{"compound": "N4Si3", "system": "knocked-on nitrogen atom, β-Si3N4 structure, on a threefold axis, bonded to 3 Si, 182-atom cell at 0 K, kicked along [-0.17 -0.01 0.19 -1], 70° from pointing at a bonded neighbour, on a line that passes 1.2 Å from the N atom 3.8 Å ahead", "method": "r2SCAN molecular dynamics", "remark": "not checked against measurements; from the kinematics of one head-on collision with a free atom", "minimum H ion energy to give the threshold recoil (for any lasting damage) [eV]": 59.9, "minimum He ion energy to give the threshold recoil (for any lasting damage) [eV]": 21.7, "minimum B ion energy to give the threshold recoil (for any lasting damage) [eV]": 15.3, "minimum F ion energy to give the threshold recoil (for any lasting damage) [eV]": 15.4, "minimum Ar ion energy to give the threshold recoil (for any lasting damage) [eV]": 19.5, "minimum As ion energy to give the threshold recoil (for any lasting damage) [eV]": 28.3}
{"compound": "anatase O2Ti", "system": "substitutional iron impurity at the titanium site (FeTi), charge +1, spin 3/2, about D2d symmetry, nucleus: O with 1 Fe at 1.85 Å and 2 Ti at 1.98 Å, 1.85 Å from the atom with the most spin, mean of 2 alike", "method": "HSE06 hybrid DFT", "remark": "a lower, rearranged state exists", "net p spin on the atom (in its PAW sphere) [electrons]": 0.004}
{"compound": "gas-phase dissociation AlCl2(NMe3)⁺ → AlCl2 + NMe3⁺", "method": "ωB97M-V//ωB97X-D3(BJ)", "remark": "not checked against measurements", "dissociation energy at 0 K [eV]": 3.44}
{"compound": "Cu2O", "space_group": "Pn-3m", "system": "substitutional zinc impurity at the copper site (ZnCu), in its lowest form at each charge", "method": "HSE06 hybrid DFT", "remark": "not checked against measurements", "relaxation volume (charge 0) [Å³]": 3.7}
{"compound": "yttrium-doped tetragonal HfO2 (space group P42/nmc) with Y on 12.5% of its cation sites and compensating vacancies on 3.12% of its O sites", "system": "clamped to the polar phase's (001) plane at 0% biaxial strain, in its own lowest orientation, one quasi-random Hf28Y4O62 cell", "method": "r2SCAN+rVV10", "remark": "the tetragonal cell is distorted, and is tetragonal only on average", "volume per cation site [Å³]": 33.80, "mean in-plane stress (positive if tensile) [GPa]": 0.6}
{"compound": "Ir(C2H4)(acac) adsorbed on the Ir(111) surface", "system": "acac: acetylacetonate", "method": "rev-vdW-DF2", "shortest bond from adsorbate Ir to surface Ir [Å]": 2.44, "shortest bond from adsorbate C to surface Ir [Å]": 2.15, "shortest bond from adsorbate O to surface Ir [Å]": 2.11, "Ir-C bond length within the adsorbate [Å]": 2.16, "longest C-C bond length within the adsorbate [Å]": 1.55, "Ir-O bond length within the adsorbate [Å]": 1.94}
{"compound": "HfO4Zr", "space_group": "Pc", "system": "tungsten interstitial (W_i), an ordered alloy, in the lowest form on its migration path", "method": "HSE06 hybrid DFT", "remark": "a rival form or path lies close; not checked against measurements", "relaxation volume (charge +2, Fermi level at the valence band top) [Å³]": 16.4, "relaxation volume (charge +2, Fermi level at the conduction band bottom) [Å³]": 19.9}
{"compound": "amorphous SiO2 with 4.1×10¹⁴ OH/cm²", "system": "reaction O-H* + HfI4 → O-HfI3* + HI, 1.45 nm² cell, gas at 10 Pa", "method": "transition-state theory on r2SCAN+rVV10", "remark": "not checked against measurements; one patch of a glass that a learned potential made; the slab has a lower form", "Arrhenius activation energy of desorption of the gaseous product (250 °C) [eV]": 0.24, "log10 of the prefactor of desorption of the gaseous product in s⁻¹ (250 °C)": 15.2, "log10 of the rate constant of desorption of the gaseous product in s⁻¹ (250 °C)": 12.8}
{"compound": "the aqueous cleavage of the Si-O bond of Si(OH)3-OGe(OH)3 (a cluster model of SiGe's oxide) by HF", "system": "3 further explicit waters, etchant at 1 mol/L, associative path", "method": "PBE0-D3(BJ)/SMD//B3LYP-D4", "remark": "this method missed its lab check", "Gibbs energy of the reactant complex relative to the separated reactants (25 °C) [kJ/mol]": 6.4, "Gibbs energy of the first transition state relative to the separated reactants (Si-F forms and H transfer, 25 °C) [kJ/mol]": 48.8, "Gibbs energy of the first intermediate relative to the separated reactants (adduct, 25 °C) [kJ/mol]": 29.9, "Gibbs energy of the second transition state relative to the separated reactants (H transfer, 25 °C) [kJ/mol]": 30.4, "Gibbs energy of the second intermediate relative to the separated reactants (adduct, 25 °C) [kJ/mol]": 27.0, "Gibbs energy of the third transition state relative to the separated reactants (Si-O breaks, 25 °C) [kJ/mol]": 31.1}
{"compound": "reaction C2* → 2 C* on Ru(0001) precovered with 11.8 F per nm²", "system": "1.02 nm² cell", "method": "harmonic transition-state theory on optB88-vdW//rev-vdW-DF2", "remark": "the same calculation in rev-vdW-DF2 missed its lab check on clean surfaces' barriers; the barrier may be too high, as the path starts above the reactants' lowest state", "log10 of the backward rate constant in s⁻¹ (300 °C, per site at unit coverages)": -2.9}
{"compound": "polar orthorhombic HfO2 (space group Pca2₁)", "system": "clamped to the polar phase's (011) plane at -2% biaxial strain, in its own lowest orientation", "method": "DFT-LDA", "remark": "not checked against measurements", "energy relative to the polar Pca21 film [meV per formula unit]": 0.0}
{"compound": "dissociative electron ionisation of an isolated BH3 molecule giving neutral BH2, H⁺ and 2 outgoing electrons", "method": "CCSD(T)//ωB97X-D3(BJ)", "remark": "not checked against measurements", "thermochemical threshold energy at 0 K [eV]": 18.08}